With DFT-PBEsol, we obtain for tetragonal CaYNiGa3 in P-4m2, no. 115 an energy of formation of -0.61 eV/atom.
Calculations on tetragonal Ca2Pd2Sb in P4/mbm, no. 127 with DFT-r2SCAN yield an energy of formation of -0.81 eV/atom.
With DFT-r2SCAN, we obtain for hexagonal Zn3Sc2N4 in P63/mmc, no. 194 an energy of formation of -0.98 eV/atom.
With DFT-PBEsol, we obtain for trigonal Zr7Pb3C4H4 in P-3m1, no. 164 an energy of formation of -0.75 eV/atom.
With DFT-r2SCAN, we obtain for monoclinic Sc2Hf3N6 in C2/m, no. 12 an energy of formation of -1.97 eV/atom.
Calculations on cubic La3Ga3Mo2O12 in Ia-3d, no. 230 with DFT-r2SCAN yield an energy of formation of -2.67 eV/atom.
With LAK, we obtain for tetragonal MgZnSi2P4 in I-4, no. 82 an energy of formation of -0.48 eV/atom.
With DFT-r2SCAN, we obtain for tetragonal NbAs in I41md, no. 109 an energy of formation of -0.79 eV/atom.
Calculations on monoclinic K3DySc2O6 in C2/m, no. 12 with DFT-HSE06 yield an energy of formation of -2.84 eV/atom.
With DFT-r2SCAN, we obtain for monoclinic NaLiRh5Au5In20 in Cm, no. 8 an energy of formation of -0.36 eV/atom.
With DFT-r2SCAN, we obtain for monoclinic CsLa3SnTe3 in P21/m, no. 11 an energy of formation of -1.59 eV/atom.
Calculations on orthorhombic Cd2ZnSe3 in Pnma, no. 62 with r2SCAN+rVV10 yield an energy of formation of -0.72 eV/atom.
Calculations on tetragonal Cs2CuGaP2 in P42/m, no. 84 with DFT-r2SCAN yield an energy of formation of -0.47 eV/atom.
With r2SCAN+rVV10, we obtain for cubic HgIn2Se2S2 in F-43m, no. 216 an energy of formation of -0.60 eV/atom.
With DFT-r2SCAN, we obtain for hexagonal Pd4VMo7N6 in P-6m2, no. 187 an energy of formation of -0.44 eV/atom.
With r2SCAN+U, we obtain for tetragonal FeSbO4 in I41md, no. 109 an energy of formation of -1.69 eV/atom.